Calculated properties

DFT-LDA gives SrHfO3 (perovskite, 8 f.u.) with In-for-Hf substitution (×2) and O vacancy (×1) (configuration: lowest-energy found, stress: none, space group: Pm, axes: pseudocubic (a ≤ b ≤ c)) (remark: not checked against measurements) a cell parameter a of 4.037 Å, a b-axis length of 4.043 Å, a lattice constant c of 4.051 Å, a cell volume divided by the number of formula units of 66.11 Å3, a mean angle subtended at a shared anion by adjacent octahedral cations of 154.6 degrees and a largest deviation of α, β or γ from 90° of 0.5 degrees.

r²SCAN predicts that an extra Nb atom in amorphous Ta4N (relaxed from the largest voids, mean over sites) (remark: this method missed its lab check; a learned potential made the glass; single hops understate the barrier to diffusion) has a lowest single-hop migration barrier of 2.38 eV and a saddle-point solution energy of the lowest-barrier hop vs. bulk Nb of 2.44 eV.

r²SCAN predicts that a Ga atom (bonded to 5 O; 2.40 Å from the defect) at interstitial H (charge -1; as a hydroxyl; nearest metals Ga at 2.4 Å, In at 2.6 Å, Ga at 2.8 Å, In at 3.0 Å and In at 3.1 Å) in amorphous indium gallium oxide with an atomic In:Ga ratio of 2:1 (remark: not checked against measurements; a learned potential made the glass; metals trap two of the electrons, and in HSE06 such forms are almost never as stable as charge +1; without the cell's charged background, about 0.2 eV higher per unit of positive charge; with the core hole its sign may differ) has a ΔEB(Ga 1s, initial state) with respect to the pristine-film Ga average of -0.21 eV and an initial-state chemical shift of the Ga 1s XPS binding energy from the same atom's defect-free value of -0.13 eV.

r²SCAN gives interstitial-type H defect near the interface of an orthorhombic HfO2(100) layer on non-crystalline SiO2 (on the a-SiO2 side, 1.8 Å from interface 1, bonds: 1 O at charge +1, 1 Si at charge -1) (remark: one site in one model; the H stays a proton, with its electrons on the stack's own atoms; the same calculation in HSE06 missed its lab check) a defect effective U parameter centered on charge state 0 of -2.92 eV.

r²SCAN+rVV10 predicts that the band of the umbrella of CH3 bonded to Ga (2 modes per cell) at the reacting site after the step GaMe3 → GaMe2* + Me* on clean Ir(111) (in-plane cell area of 1.0 nm²) (remark: such values missed their lab check in r2SCAN+rVV10; the product may have lower forms) has a minimum harmonic wavenumber among the band's modes of 1158 cm-1 and an ω_harm (highest mode of the band) of 1164 cm-1.

LAK with a full core hole on r²SCAN geometries gives an O atom (neighbours Ga at 1.82 Å (which has 4 O), Zn at 1.94 Å (4 O), In at 2.07 Å (5 O)) in amorphous InGaZnO4 (cooled at 3 K/ps) (defect-free, quenched sample 6, 1 eV broadening, energy scale calibrated to ZnO's measured peak) (remark: not checked against measurements; a learned potential made the glass) an O K-edge XAS peak cross-section (1st of 3 peaks) of 0.99 Mb, an O K-edge absorption cross section at the 2nd of 3 peaks of 0.83 Mb and a σ_abs at the 3rd of 3 O K-edge peaks of 0.37 Mb.

r²SCAN+rVV10 gives the band of the symmetric Si-C stretch of CH3 bonded to Si (one mode per cell) at the reacting site after the step O-H* + SiMe3(NMe2) → O-SiMe3* + HNMe2 on a-HfO2 surface at a coverage of 6.7 OH/nm² (in-plane cell area of 1.2 nm²) (remark: such values missed their lab check in r2SCAN+rVV10; one small patch, and a learned potential made the glass; the product may have lower forms) a harmonic frequency ω of 624 cm-1 and a vibrational wavenumber in the harmonic approximation with hydrogen exchanged for deuterium of 546 cm-1.

rev-vdW-DF2//r²SCAN+rVV10 predicts that the reaction H2S(g) → S(surface) + H2(g) on S-adsorbed TiN(100) (θ = 2.8 S/nm², initially adsorbate-free surface) (surface area of 0.71 nm² per cell) (remark: not checked against measurements; a rebuilt layer, which a real surface needn't reach) has a mean energy change of the reaction on going from zero to this coverage of -0.57 eV.

r²SCAN with HSE06 band edges gives tungsten substituting for aluminum in cubic Al3GaP4 in P-43m, cubic (chemically ordered alloy) a q_min (lowest stable charge state) of -1 e.

ωB97M-V/SMD//B3LYP-D4 gives the aqueous cleavage of the Sn-O bond of Sn(CH3)(OH)2-OSn(OH)2CH3 (a cluster model of a tin-oxo resist) by HF2⁻ with NH4⁺ (with 3 extra waters treated explicitly, 1 mol L⁻¹ preassembled etchant, metal first coordinates the incoming group) (remark: this method missed its lab check; includes the metal's uptake of water; the metal may hold too few waters; forms with a further bridge, which can be much lower, were left out) an electronic energy ΔE of the prereaction complex referenced to the free reactants of -111.4 kJ/mol, an electronic energy of the first transition state (Sn-F bond formation) relative to the separated reactants of -72.7 kJ/mol, an electronic energy of transition state 2, where the tin–fluorine bond forms, relative to infinitely separated reactants of -109.8 kJ/mol, an IM2 electronic energy vs. isolated reactants (non-water ligand added to metal, target bond unbroken) of -138.2 kJ/mol and an electronic energy of TS3 (2 H transfers) relative to the separated reactants of -93.4 kJ/mol.

PBEsol on HSE06 geometries gives a complex of carbon substituting for oxygen and niobium substituting for zirconium in m-ZrO2 (charge -2, spin 1/2, on the O site with 4 Zr at a mean 2.21 Å, about C1 symmetry, nucleus: Nb with 1 C at 2.02 Å and 6 O at 2.10 to 2.33 Å, part of the defect and with the most spin) (remark: transition-metal guests' couplings missed their lab check; the orbital term is left out, and may be large) an axial part (A∥ − A_iso)/2 of the niobium-93 hyperfine tensor of -69.2 MHz.

r²SCAN-D4//ωB97X-D3(BJ) predicts that the gas-phase dissociative electron attachment e⁻ + VCl3(OtBu) → VCl2(OtBu)⁻ + Cl (remark: not checked against measurements) has a minimum energy thermochemically required for the reaction at 0 K of 1.76 eV.

HSE predicts that a vacancy on the Si site near the SiO2-on-4H-SiC(11-20) interface (4H-SiC side of interface 1, 0.7 Å deep, C_3O_1 site) (remark: one site in one model; the defect moves or rebonds away from this site; includes a wider rearrangement of the stack; this method missed its lab check) has a vertical transition level for charge +2 to +1 above the VBM of 4H-SiC of 1.99 eV, an ionic relaxation energy in charge state +1 after a vertical transition from charge state +2 of 0.56 eV, a vertical transition level for charge +1 to +2 above the VBM of 4H-SiC of 0.87 eV, an ionic relaxation energy in charge state +2 after a vertical transition from charge state +1 of 0.57 eV and a mass-weighted displacement ΔQ between charge states +2 and +1 of 1.0 amu^½ Å.

ωB97X-D3(BJ) gives gaseous Nb(GeH2F)F4 an electric dipole moment of 2.91 D.

rev-vdW-DF2 predicts that Hf(NH)F3(ads) → Hf(NH)F2(ads) + F(ads) on HfN(100) with mixed Hf/N termination (remark: this method puts whole depositions too far uphill) has a ΔE_rxn (species adsorbed separately) of 0.70 eV.

RPBE//r²SCAN+rVV10 gives the reaction O-AlMeCl* + N2O → O-AlCl(OMe)* + N2 (oxidant's insertion; following O-H* + AlMe2Cl → O-AlMeCl* + CH4; the grafted Al is bonded to one O and one OH of the surface) on hydroxylated α-cristobalite SiO2(101) (single silanols, 4.9 OH/nm²) (in-plane supercell area of 1.63 nm²) (remark: not checked against measurements) an activation energy Ea measured from the adsorbed state of 1.90 eV, a saddle-point energy relative to the reactant asymptote of 1.95 eV, an E(TS) − E(adsorbed products) of 4.83 eV and an overall Ea (max. rise from any state to a later state, incl. desorption) of 1.95 eV.